- amorphous InGaZnO4, In atom (bonded to 6 O; 3.84 Å from the defect) at an O vacancy holding two H (charge 0; as two H on metals; the missing O was bonded to 2 In and 1 Ga; nearest metals In at 2.0 Å, Ga at 2.0 Å, In at 2.9 Å, Ga at 3.6 Å and Ga at 3.9 Å): r2SCAN (remark: such values missed their lab check, which had only other elements; a learned potential made the glass; includes a lasting rearrangement of the glass) C_Q (e²qQ/h) of ¹¹⁵In 280 MHz, EFG asymmetry parameter η 0.61